{"compound": "gas-phase dissociative ionization e⁻ + InMe3(NCMe) → InMe2(NCMe) + CH3⁺ + 2 e⁻", "system": "NCMe: acetonitrile", "method": "ωB97M-V//ωB97X-D3(BJ)", "remark": "not checked against measurements", "thermochemical threshold energy at 0 K [eV]": 12.58}
{"compound": "gas-phase dissociative ionization e⁻ + ZrCpF → ZrCp + F⁺ + 2 e⁻", "method": "PBE0-D3(BJ)//ωB97X-D3(BJ)", "remark": "not checked against measurements; a ground state's spin is unsure", "thermochemical threshold energy at 0 K [eV]": 24.13}
{"compound": "gas-phase ion-pair formation e⁻ + MgEt(OH) → MgEt⁺ + OH⁻ + e⁻", "method": "r2SCAN-D4//ωB97X-D3(BJ)", "remark": "not checked against measurements", "thermochemical threshold energy at 0 K [eV]": 9.43}
{"compound": "gas-phase dissociative electron attachment e⁻ + RhMe(CO)3 → RhMe(CO)2⁻ + CO", "method": "ωB97M-V//ωB97X-D3(BJ)", "remark": "not checked against measurements", "thermochemical threshold energy at 0 K [eV]": 0.18}
{"compound": "the gas-phase dissociative ionization e⁻ + In(CH2Ph)Cl2 → In(CH2Ph)Cl⁺ + Cl + 2 e⁻", "method": "PBE0-D3(BJ)//ωB97X-D3(BJ)", "remark": "not checked against measurements", "thermochemical threshold energy at 0 K [eV]": 10.48}
{"compound": "dissociative electron attachment to gas-phase FeCl(CO)₃ producing FeCl(CO)₂⁻ and CO", "method": "PBE0-D3(BJ)//ωB97X-D3(BJ)", "remark": "not checked against measurements; the double hybrid and the other functionals disagree; a ground state's spin is unsure", "thermochemical threshold energy at 0 K [eV]": -1.32}
{"compound": "electron-attachment-induced fragmentation of vapor-phase RuCl₃(OH) into RuCl₂(OH)⁻ and neutral Cl", "method": "CCSD(T)//ωB97X-D3(BJ)", "remark": "not checked against measurements; some of this molecule's thresholds have a large triples correction", "thermochemical threshold energy at 0 K [eV]": -0.58}
{"compound": "H⁻ + CH₂FCCH₂⁺ ion-pair channel of gas-phase CH₂FCH=CH₂ under electron impact", "system": "parent molecule: 3-fluoropropene", "method": "B2GP-PLYP-D3(BJ)//ωB97X-D3(BJ)", "remark": "not checked against measurements", "thermochemical threshold energy at 0 K [eV]": 12.13}
{"compound": "the gas-phase dissociative electron attachment e⁻ + WO2Cl2 → WO2Cl⁻ + Cl", "method": "PBE0-D3(BJ)//ωB97X-D3(BJ)", "remark": "not checked against measurements", "thermochemical threshold energy at 0 K [eV]": 2.17}
{"compound": "the gas-phase dissociative ionization e⁻ + MoMeF4 → MoF4 + CH3⁺ + 2 e⁻", "method": "CCSD(T)//ωB97X-D3(BJ)", "remark": "not checked against measurements", "thermochemical threshold energy at 0 K [eV]": 11.70}
{"compound": "dissociative electron attachment to gas-phase BO(OH) producing BO⁻ and OH", "method": "ωB97M-V//ωB97X-D3(BJ)", "remark": "not checked against measurements", "thermochemical threshold energy at 0 K [eV]": 3.55}
{"compound": "dissociative electron attachment to gas-phase CF₃OCHF₂ producing CHF₂O⁻ and CF₃", "system": "parent molecule: difluoromethyl trifluoromethyl ether", "method": "ωB97M-V//ωB97X-D3(BJ)", "remark": "not checked against measurements", "thermochemical threshold energy at 0 K [eV]": 0.79}
{"compound": "gas-phase dissociative ionization e⁻ + AlH(SMe) → AlH⁺ + SMe + 2 e⁻", "method": "B2GP-PLYP-D3(BJ)//ωB97X-D3(BJ)", "remark": "not checked against measurements", "thermochemical threshold energy at 0 K [eV]": 10.52}
{"compound": "Cl⁻ formation from gaseous AlCl₂(NH₃) by electron-induced ion-pair dissociation, leaving AlCl(NH₃)⁺", "method": "PBE0-D3(BJ)//ωB97X-D3(BJ)", "remark": "not checked against measurements", "thermochemical threshold energy at 0 K [eV]": 7.41}
{"compound": "dissociative attachment (e + LiCl → Li + Cl⁻, gas phase)", "method": "PBE0-D3(BJ)//ωB97X-D3(BJ)", "remark": "not checked against measurements", "thermochemical threshold energy at 0 K [eV]": 1.10}
{"compound": "gas-phase ion-pair formation e⁻ + CuCp(SMe2) → Cu(SMe2)⁺ + Cp⁻ + e⁻", "method": "B2GP-PLYP-D3(BJ)//ωB97X-D3(BJ)", "remark": "not checked against measurements", "thermochemical threshold energy at 0 K [eV]": 7.32}
{"compound": "gas-phase dissociative electron attachment e⁻ + Fe(CO)3(NMe3) → Fe(CO)3⁻ + NMe3", "method": "PBE0-D3(BJ)//ωB97X-D3(BJ)", "remark": "not checked against measurements; a ground state's spin is unsure", "thermochemical threshold energy at 0 K [eV]": -0.21}
{"compound": "gas-phase dissociative electron attachment e⁻ + iPr-amd → CH3CHNC(CH3)NCH(CH3)2⁻ + CH3", "system": "parent molecule: the neutral radical of the N,N'-diisopropylacetamidinato ligand", "method": "r2SCAN-D4//ωB97X-D3(BJ)", "remark": "not checked against measurements", "thermochemical threshold energy at 0 K [eV]": 0.82}
{"compound": "dissociative electron ionisation of an isolated MoOBr₂ molecule into MoBr₂⁺, atomic oxygen and 2 outgoing electrons", "method": "PBE0-D3(BJ)//ωB97X-D3(BJ)", "remark": "not checked against measurements", "thermochemical threshold energy at 0 K [eV]": 14.84}
{"compound": "the gas-phase dissociative electron attachment e⁻ + AlH3(NH3) → AlH3⁻ + NH3", "method": "B2GP-PLYP-D3(BJ)//ωB97X-D3(BJ)", "remark": "not checked against measurements", "thermochemical threshold energy at 0 K [eV]": 0.84}
{"compound": "electron-attachment-induced fragmentation of vapor-phase WOBr₄ into WOBr₃⁻ and neutral Br", "method": "r2SCAN-D4//ωB97X-D3(BJ)", "remark": "not checked against measurements", "thermochemical threshold energy at 0 K [eV]": 0.06}
{"compound": "gas-phase ion-pair formation e⁻ + In(allyl)Me → InMe⁺ + allyl⁻ + e⁻", "method": "CCSD(T)//ωB97X-D3(BJ)", "remark": "not checked against measurements", "thermochemical threshold energy at 0 K [eV]": 7.45}
{"compound": "gas-phase SeBr⁺ production via e⁻ + SeBr(NH₂) → SeBr⁺ + NH₂ + 2e⁻", "method": "CCSD(T)//ωB97X-D3(BJ)", "remark": "not checked against measurements", "thermochemical threshold energy at 0 K [eV]": 11.63}
{"compound": "gas-phase dissociative electron attachment e⁻ + AsH2(SiMe3) → AsH(SiMe3) + H⁻", "method": "PBE0-D3(BJ)//ωB97X-D3(BJ)", "remark": "not checked against measurements", "thermochemical threshold energy at 0 K [eV]": 2.44}